Crystal; Symmetry; Theory; Remark; Result; measured
ZnHfN₂; Pna2₁; r2SCAN+U, scaled to measurement; relaxed in a mixed state, so perhaps too high; r2SCAN+U-derived photon energy of Mn(II) emission 2.28 eV; -
BaVTeO₆; P3̄1c; DFT-r2SCAN; -; volume per atom 14.9 Å³ per atom; -
Hg₈Zn₇CrO₁₆; R3̄m; r2SCANh; -; E_f -1.00 eV atom⁻¹; -
Ti₄V₃; P2₁/m; DFT-PBEsol; -; net spin moment 0.00 μB per atom; -
Dy₃Ag₃As₄; I4̄3d; DFT-r2SCAN; 4f moments left out; net spin moment 0.00 μB per atom; -
ThRhSn(112̄1) surface; P6̄2m; RPBE; -; "E_ad of H using RPBE -0.51 eV; CO adsorption energy (RPBE) -1.379 eV; ΔE_H* − ΔE_CO* from RPBE 0.87 eV"; -
Ti3Co20B6; Fm-3m; DFT-PBEsol; -; "maximum on-site magnetic moment 1.02 μB; saturation magnetisation μ_0M_s 0.62 T; magnitude of the spin polarization at the Fermi level 62 %; energy advantage of parallel spin alignment over the best alternative arrangement 26 meV per magnetic atom"; Ti3Co20B6 (phase not stated): saturation moment per atom = 0.469 μB (4.2 K, at 1.8 T)
VMnCoGa; F4̄3m; DFT-r2SCAN; -; "shear modulus G 88 GPa; Young's modulus 199 GPa"; -